Simulation summary

| compound | space group | functional | theoretical energy band gap [eV] |
|---|---|---|---|
| silver(I) permanganate | P2₁/c | GW (G0W0@r2SCAN) | 1.39 |